| Formula | Space group | Case | Theory | Remark | Result |
|---|---|---|---|---|---|
| interstitial H atom near the interface of a Si4O5N2 layer on Si(001) | - | 4.3 Å from interface 1 in a-Si4O5N2, bonded to 1 N for q = +1 and to 1 Si for q = -1 | DFT-HSE06 | one site in one model; this method missed its lab check; includes rebonding | mass-weighted displacement ΔQ between charge states +1 and -1 5.8 amu^½ Å |
| dissociative attachment of a free electron to GaF2(OH) (gas phase, products GaF(OH)⁻ and F) | - | - | CCSD(T)//ωB97X-D3(BJ) | not checked against measurements | 0 K thermochemical threshold energy 2.83 eV |
| gas-phase dissociation GeEt4 → GeEt3 + C2H5 | - | - | ωB97M-V//ωB97X-D3(BJ) | not checked against measurements | BDE at 0 K 3.27 eV |
| monoclinic (P21/c) ZrO2 with Y on 12.5% of the cation sites and compensating vacancies on 3.12% of the O sites | - | clamped to the polar phase's (001) plane at +2% biaxial strain, in its own lowest orientation, one quasi-random Zr28Y4O62 cell | r2SCAN+rVV10 | not checked against measurements | shortest cell edge in the pseudocubic setting 5.182 angstrom; intermediate pseudocubic lattice constant 5.203 angstrom; largest pseudocubic lattice parameter 5.388 angstrom |
| the reaction Mo(N(CH3)2)4(NH2)* → Mo(N(CH3)2)4(NH)* + H* on Mo/N-terminated β-Mo2N(001) | - | - | harmonic transition-state theory on RPBE//rev-vdW-DF2 | - | log10 of the forward rate constant in s⁻¹ at 200 °C 1.1; log10 of the forward rate constant in s⁻¹ at 300 °C 3.2; log10 of the forward rate constant in s⁻¹ at 400 °C 4.6; log10(k_rev/s⁻¹) at 300 °C, per site at unit coverages -1.5 |
| B2 OsTi | - | - | RPBE + Boltzmann transport with electron-phonon scattering | the same calculation in r2SCAN missed its lab check on Hall coefficients for a constant mean free path | ordinary RH at 295 K (low-field limit, negative if electron-like) 12.7 ×10⁻¹⁰ m³/C; Hall mobility limited by electron-phonon scattering at T = 295 K 280 cm²/Vs |
| reaction Rh(acac)* → Rh* + acac* on Rh(211) | - | acac: acetylacetonate | r2SCAN+rVV10//rev-vdW-DF2 | the same calculation in rev-vdW-DF2 missed its lab check; the slab's lower magnetic state isn't used | activation energy (Ea) relative to the adsorbed reactant state 0.55 eV |
| p(2×2)-reconstructed Si(100) slab (initially adsorbate-free, tilted dimers) with HF added at an areal density of 0.8 nm⁻² | - | recoil ejection of SiF from the surface, T = 0 K, supercell area 1.18 nm², one trajectory following a 8.317 eV outward normal recoil of the whole SiF species, with its Si atom 1.49 Å deeper than the topmost atom and 3 Si–Si bonds to the surface | r2SCAN molecular dynamics | - | magnetisation integrated within the SiF group's atomic spheres at t = 103.3 fs 0.17 Bohr magnetons; magnetisation integrated within the SiF group's atomic spheres at t = 130.3 fs 0.22 Bohr magnetons; magnetisation integrated within the SiF group's atomic spheres at t = 161.8 fs 0.27 Bohr magnetons |
| organosilicate glass (SiCOH) with two methyl groups to three Si (modelled as Si27C18O45H54) | - | reaction Si-O + CH3OH → Si-OCH3 + H-O of one molecule with one Si-O bond, at one 1.63 Å bond picked for a low transition state, with the attacked Si bonded to 4 O, and the leaving O to 2 Si at an angle of 134° to the bond | r2SCAN+rVV10 | not checked against measurements; the glass is a bond-switching model | initial-state energy (molecule next to the bond) referenced to the free gas and the bare glass -0.53 eV |
| exchange reaction Hf(CH3O)4(g) + Si2H6(g) → HfH(CH3O)3(g) + CH3OSiH2SiH3(g) | - | - | transition-state theory with Eckart tunneling on PW6B95-D3(BJ)//ωB97X-D3(BJ) | not checked against measurements | log₁₀ of the rate coefficient in cm³ molecule⁻¹ s⁻¹ at 100 °C in the high-pressure limit -20.1; log₁₀ of the rate coefficient in cm³ molecule⁻¹ s⁻¹ at 200 °C in the high-pressure limit -18.0; log₁₀ of the rate coefficient in cm³ molecule⁻¹ s⁻¹ at 300 °C in the high-pressure limit -17.1; log₁₀ of the rate coefficient in cm³ molecule⁻¹ s⁻¹ at 400 °C in the high-pressure limit -16.5 |
| polar orthorhombic (Pca21) Hf0.5Zr0.5O2 with La on 18.8% of the cation sites and compensating vacancies on 4.69% of the O sites | - | stress-free, one quasi-random Hf13Zr13La6O61 cell | r2SCAN+rVV10 | not checked against measurements; the polar phase is strongly distorted | unit-cell edge length a 5.293 angstrom; unit-cell dimension along the b axis 5.142 angstrom; c-axis length 5.201 angstrom |
| dissociation of adsorbed H2 into 2 H adatoms on Mo(110) with C6H6 preadsorbed at 2.3 nm⁻² | - | 1.75 nm² surface supercell | harmonic transition-state theory on optB88-vdW//rev-vdW-DF2 | the same calculation in rev-vdW-DF2 missed its lab check on clean surfaces' barriers | log10(k_rev/s⁻¹) at 300 °C, per site at unit coverages 5.3; base-10 logarithm of the reaction probability per incident gas molecule at 300 °C, if not blocked by the layer 0.0 |
| elementary step BH3(ad) → BH2(ad) + H(ad) on acac-modified Ru(0001) (ligand density 2.5 nm⁻²) | - | 1.59 nm² cell, acac: acetylacetonate | optB88-vdW//rev-vdW-DF2 | not checked against measurements | reaction energy with each species adsorbed separately 0.26 eV |
| hexagonal Pt2Si3 | P63/mmc, no. 194 | DFT-r2SCAN optimised crystal structure | LAK + Boltzmann transport with a constant mean free path | not checked against measurements | three-axis average of the transverse orbital MR at a field-mean free path product of 100 T nm 1.4 %; three-axis average of the transverse orbital MR at a field-mean free path product of 1000 T nm 32 %; orbital magnetoresistance with field parallel to current (average of three axes, B times mean free path = 100 T nm) 0.39 %; orbital magnetoresistance with field parallel to current (average of three axes, B times mean free path = 1000 T nm) 7.7 % |
| amorphous InGaZnO4 quenched at 270 K/ps | - | O atom (neighbours Zn at 1.93 Å (which has 4 O), Zn at 2.09 Å (4 O), In at 2.18 Å (4 O), In at 2.23 Å (6 O); 3.15 Å from the defect) at an O vacancy (charge 0; the missing O was bonded to 2 In and 1 Ga; nearest metals In at 1.7 Å, In at 1.8 Å, Ga at 2.4 Å, Ga at 3.5 Å and In at 3.7 Å) | HSE06 on r2SCAN geometries | such values missed their lab check; a learned potential made the glass; includes a lasting rearrangement of the glass | ¹⁷O QCC (C_Q) 2.44 MHz; asymmetry ηQ of the quadrupole coupling tensor 0.52 |
| single Rh atom on free-standing pristine h-BN monolayer | - | - | HSE06+rVV10 on r2SCAN+rVV10 geometries | the same calculation in r2SCAN+rVV10 missed its lab check | Eb at the lowest-energy site, relative to the free atom (positive = bound) 0.95 eV; energy at the penetration transition state, referenced to the free atom 5.41 eV |
| SiO2/Si0.75Ge0.25(001) interface with the Si0.75Ge0.25 strained to Si | - | Si dangling bond (backed by two Si and one Ge, a centre of the Pb family) near the interface, 0.9 Å into the Si0.75Ge0.25 from interface 1, total charge +1, reaction: Si-H + H on an anion → bare Si + H2 | DFT-r2SCAN | one path at one site in one model; a lower spin state wasn't relaxed; the same calculation in HSE06 missed its lab check | Ea,rev 0.34 eV |
| bcc W Σ3 (111)[1-10] symmetric tilt grain boundary containing F solute | - | Γ = 1/0.70 atoms/nm² | DFT-r2SCAN | only its sign was checked against measurements | Rice-Wang change in cleavage work per impurity atom (negative when embrittling), impurity at its minimum-energy site on either cleaved surface -3.76 eV; segregation-induced change in ideal work of fracture per unit area, solute at its most stable site on either fracture surface -0.87 J/m² |
| gaseous GaH2(OSiMe3) | - | name: dihydrido(trimethylsiloxo)gallium | r2SCAN-D4//ωB97X-D3(BJ) | not checked against measurements | VIE 9.27 eV; adiabatic IE 8.65 eV; adiabatic electron affinity (EA_a) 0.56 eV; VDE of the anion 1.57 eV |
| SiCl3OCH(CH3)2 adsorbed on Si/Ti-terminated C54-TiSi2(131) (axes a < b < c) | - | - | rev-vdW-DF2 | - | change in zero-point energy upon adsorption 0 eV; q_ads (Bader) -0.12 e; adsorption-induced work function shift Δφ for a surface area of 1.11 nm² per adsorbate -0.82 eV; highest adsorbate normal-mode frequency (harmonic approximation) 3040 cm-1 |
| isolated Zn⁰–Pd⁰ atom pair | - | lowest-energy state found, zero impact parameter, as a function of c.m. collision energy | scalar-relativistic LDA | not checked against measurements | closest-approach distance at 1 eV 1.788 angstrom; closest-approach distance at 3 eV 1.698 angstrom; closest-approach distance at 10 eV 1.533 angstrom; closest-approach distance at 30 eV 1.330 angstrom; closest-approach distance at 100 eV 1.079 angstrom; closest-approach distance at 300 eV 0.842 angstrom |
| In4AsP3 | P-43m | interstitial H, an ordered alloy | DFT-HSE06 | - | nearest-neighbour distance dNN of H (neighbour: P), charge +1 1.44 angstrom |
| short-circuited TiN(111)/Al0.67Sc0.33N(0001)/TiN(111) capacitor with a wurtzite film and Ti-terminated electrodes | - | 8 cation planes thick, ordered alloy with zigzag chains of the rarer cation, rock-salt TiN strained to fit the film, abrupt single-domain model, with 1 N added for each outermost cation at its top interface | PBEsol on r2SCAN+rVV10 geometries | not checked against measurements; the electrode is strained by up to 5.6%; an electrode reconstructed; such voltages were far off in lab checks, mostly with the wrong sign | built-in voltage (ΦBn,top − ΦBn,bottom)/q at D = 0 0.83 V |
| isolated Be⁰–Hg⁰ atom pair | - | pair energy minus the sum of the isolated-atom energies, lowest state found | scalar-relativistic ωB97M-V | not checked against measurements | interatomic potential at 0.15 Å 9240.4 eV; interatomic potential at 0.2 Å 5122.6 eV; interatomic potential at 0.25 Å 3162.1 eV; interatomic potential at 0.3 Å 2088.8 eV; interatomic potential at 0.35 Å 1429.1 eV; interatomic potential at 0.4 Å 1002.9 eV |
| a-Si3N4 with an areal density of 4.3 per nm² for NH2 and 4.3 per nm² for NH | - | reaction Mo(CO)6 → MoC6O6(NH2)* (in which the surface's Si-N bond parts, with what it took from the surface in brackets) at a full inhibitor layer of CF3COOH (bound by CF3COOH + NH2* → C2O2F3* + NH3; 3.4 per nm²), less one molecule per cell,, 1.16 nm² slab cell, gas phase at 10 Pa | transition-state theory on optB88-vdW//r2SCAN+rVV10 | not checked against measurements; its edge-sharing tetrahedra may be unusually reactive; one patch of a glass that a learned potential made; the slab has a lower form; with estimated vibrations | log10 of the rate constant from the adsorbed state in s⁻¹ at 250 °C -9.4 |
| bare TiN(100) | - | C atom (bonded to 2 H, C and Al; one of 2 alike) of intact adsorbed AlEt3, coverage 0.86 per nm² | r2SCAN on r2SCAN+rVV10 geometries | - | Q_Bader of C (ground state) -0.67 e; range of initial-state C 1s core-level shifts among like atoms (max − min) 0.11 eV |
| isolated Rh⁰–I⁰ atom pair | - | vs. Ecm, classical scattering on the repulsive part of V(r), lowest state found | scalar-relativistic r2SCAN | not checked against measurements | diffusion cross section at 100 eV 5.35 Å²; diffusion cross section at 300 eV 3.52 Å²; diffusion cross section at 1000 eV 1.98 Å²; diffusion cross section at 3000 eV 1.08 Å² |
| near-interface oxygen vacancy in a-SiO2/a-InGaZnO4, structural model 2 | - | 3.4 Å into the amorphous InGaZnO4 from interface 2, total charge 0, reaction: the O vacancy + H2 → 2 H on its cations | HISS | one path at one site in one model; not checked against measurements | ETS − EIS 0.53 eV; Ea,rev 0.92 eV; reaction energy -0.39 eV |
| cubic Ta | Im-3m, no. 229 | [1-10]-oriented step edge on the (110) face, unreconstructed, monatomic step, from vicinal (9 9 -2), terrace width 14.8 Å | r2SCAN+rVV10 on rescaled PBEsol geometries | such dipoles came out smaller than the few measured ones | electric dipole moment of one repeat length of step (positive for work function change ΔΦ < 0) 0.703 D |
| GaN(0001) with 3.8 × 10¹⁴ HCl/cm² adsorbed on an initial termination of 75% Ga–OH and 25% Ga–H2O | - | surface unit cell of 1.05 nm² | RPBE//r2SCAN+rVV10 | a rebuilt layer, which a real surface needn't reach; the polar slab has an unscreened field; the starting surface has a lower form | E_vac(modified) − E_vac(unmodified), each relative to the potential deep in the slab 1.56 eV |
| gas-phase dissociative electron attachment e⁻ + InCl2(OSiMe3) → InCl2⁻ + OSiMe3 | - | - | ωB97M-V//ωB97X-D3(BJ) | not checked against measurements | 0 K thermochemical threshold energy 0.39 eV |
| interstitial C near SiO2 on the (0001) and (000-1) faces of 4H-SiC | - | depth 0.5 Å in 4H-SiC, interface 1, (0001) Si-face 4H-SiC against SiO2, 2 C + 1 Si coordinated (charge +2), 1 C + 3 Si coordinated (charge -2) | DFT-r2SCAN | one site in one model; a lower state of another sort isn't counted; its depth differs with its charge; the same calculation in HSE06 missed its lab check | effective U for charge state -1 0.81 eV |